## trigonal Ba<sub>3</sub>TiZr<sub>2</sub>O<sub>9</sub> in P-3m1
PBEsol results
C<sub>33</sub>: 293.6 GPa
C<sub>44</sub>: 107.3 GPa
Poisson's ratio (Voigt–Reuss–Hill average): 0.247
polycrystalline longitudinal elastic wave velocity v<sub>l</sub>: 6.955 km s⁻¹
isotropic aggregate V<sub>S</sub>: 4.029 km s⁻¹
θ<sub>D</sub>^el: 554.2 K

## Zr4AgSnC2 in P-6m2
r2SCAN results
remark: doubtful
c-axis electron-phonon resistivity at room temperature: 120.5 μΩ-cm
λ<sub>ep</sub>: 0.735

## orthorhombic SnCSi<sub>6</sub> in Pmm2
r2SCAN+rVV10 results
V/N: 18.4 Å³ per atom

## orthorhombic TaPdGeSi in Pmn2<sub>1</sub>
PBEsol results
DOS near E<sub>F</sub> (about ±0.2 eV): 0.525 states/eV per atom
G<sub>VRH</sub>: 49.20 GPa
E<sub>Hill</sub>: 134.1 GPa
Poisson's ratio (Voigt–Reuss–Hill average): 0.362
polycrystalline longitudinal elastic wave velocity v<sub>l</sub>: 4.722 km s⁻¹
isotropic aggregate V<sub>S</sub>: 2.193 km s⁻¹

## TiO2(B) in C2/m, +0.5% uniaxial strain along [001]
r2SCAN results
elastic strain energy: 0.187 meV per atom
axial stress under uniaxial loading (tensile positive): 1.029 GPa

## tetragonal Ti<sub>3</sub>WPt<sub>2</sub> in P4/mmm
MACE-MPA-0 (machine-learned potential) results
heat of formation: -0.65 eV per atom

## Cs2VI3F in Immm
HSE06 results
calculated band gap E<sub>g</sub>: 2.90 eV

## LaAuGa6 in P4/mmm, at 15 GPa
HSE06 results
V/N: 17.3 Å³ per atom

## tetragonal Zn<sub>4</sub>SSe<sub>2</sub>Te in I-42m
PET-OMAD-S (machine-learned potential) results
V/N: 22.8 Å³ per atom

## orthorhombic Hf<sub>2</sub>ZrTiN<sub>4</sub> in Pmmm
vdW-DF-cx results
remark: doubtful: it includes the strain energy of another functional's geometry
heat of formation: -2.16 eV per atom

## zincblende aluminium nitride, -3% [110] uniaxial strain
AM05 results
calculated band gap E<sub>g</sub>: 2.97 eV
lab value: unstrained AlN (zincblende, F-43m): band gap = 5.34 eV

## tetragonal Pt<sub>5</sub>Ag in P4/mmm
PET-OMat-S (machine-learned potential) results
heat of formation: 0.01 eV per atom

## trigonal AuAgCl<sub>6</sub> in P312, under +2.25% shear between [0001] and [1-100]
PBEsol results
lowest zone-center optical phonon frequency (negative if imaginary): 38.69 cm^-1

## monoclinic In<sub>4</sub>Se<sub>5</sub>S in Pm
PET-MAD-S 1.6 (machine-learned potential) results
lowest zone-center optical phonon frequency (negative if imaginary): 25.83 cm^-1

## tetragonal BeInAlSe<sub>4</sub> in I-4
PBEsol results
heat of formation: -0.70 eV per atom

## tetragonal Lu<sub>3</sub>FeSb in P4/mmm, lattice fixed to that of La<sub>3</sub>FeSb
HSE06 results
remark: without LO-TO splitting
top zone-centre optical mode: 172 cm^-1

## hexagonal Nb<sub>3</sub>Mo<sub>3</sub>Ge<sub>2</sub>Si in P-62m
PBEsol results
lowest zone-center optical phonon frequency (negative if imaginary): 114.2 cm^-1
phonon resistivity ρ<sub>ph</sub> perpendicular to c at room temperature: 86.87 μΩ-cm
c-axis electron-phonon resistivity at room temperature: 38.73 μΩ-cm
λ<sub>ep</sub>: 0.344
electronic mean free path at room temperature: 4.540 nm

## tetragonal ScIn<sub>4</sub>N<sub>5</sub> in I-4m2
r2SCAN results
V/N: 15.4 Å³ per atom

## cubic Co<sub>2</sub>GaGe in Fm-3m, +1.5% isotropic strain within the (001) plane
MACE-MPA-0 (machine-learned potential) results
remark: without LO-TO splitting
top zone-centre optical mode: 210 cm^-1

## HfAgGa in P-6m2
HSE06 results
C<sub>33</sub>: 200.6 GPa
C<sub>44</sub>: 66.01 GPa
highest zone-center phonon frequency of the computed cell: 215.2 cm^-1
Poisson's ratio (Voigt–Reuss–Hill average): 0.267
polycrystalline longitudinal elastic wave velocity v<sub>l</sub>: 4.421 km s⁻¹
isotropic aggregate V<sub>S</sub>: 2.493 km s⁻¹

## tetragonal Sc<sub>6</sub>CuAuIn<sub>4</sub> in I4/mmm
SG4 results
heat of formation: -0.51 eV per atom

## rhombohedral CsRbHCl in R3m, +1.6% isotropic strain within the (0001) plane
r2SCAN results
V/N: 35.4 Å³ per atom

## cubic V<sub>4</sub>SiTe<sub>8</sub> in F-43m
LDA results
DOS near E<sub>F</sub> (about ±0.4 eV): 0.695 states/eV per atom
DOS spin polarization near E<sub>F</sub>: 0.62 %
highest spin magnetic moment among all atomic sites: 0.755 μB

## tetragonal TiCo<sub>2</sub>Pt in P4/mmm
EAM (force field) results
remark: doubtful: it relaxed to a cell whose proportions differ from the given one's by over 8%
bulk modulus K: 194 GPa

## trigonal Au<sub>2</sub>Al<sub>3</sub> in P-3m1
r2SCAN results
mass per unit volume: 8.941 g/cc
⟨d<sub>NN</sub>⟩: 2.578 Å
a-axis length: 4.282 Å
unit-cell edge length c: 5.554 Å
average distance from the Au site to its 11 nearest neighbors: 2.872 Å

## cubic PtCuAl<sub>2</sub> in Fm-3m
BLYP results
DOS near E<sub>F</sub> (about ±0.2 eV): 0.216 states/eV per atom
Fermi-surface average of v<sub>F</sub>: 11.87 10⁵ m/s

## tetragonal In<sub>2</sub>MnSnS<sub>4</sub> in I-42m
HSE06 results
V/N: 25.3 Å³ per atom

## trigonal SrPbCu<sub>2</sub>O<sub>2</sub>Se<sub>2</sub> in P3m1
rVV10 results
lowest zone-center optical phonon frequency (negative if imaginary): 35.58 cm^-1

## Au10CoNi in I4/mmm
AM05 results
remark: not the ground state
magnetic moment: 0.18 μB per atom

## monoclinic CdHg<sub>3</sub>Te<sub>2</sub>Se<sub>2</sub> in C2
LDA results
V/N: 30.8 Å³ per atom

## orthorhombic TiPd<sub>5</sub> in Cmmm
r2SCAN results
DOS near E<sub>F</sub> (about ±0.2 eV): 0.498 states/eV per atom

## trigonal In<sub>4</sub>N<sub>2</sub>PSb in P3m1
HSE06 results
V/N: 21.9 Å³ per atom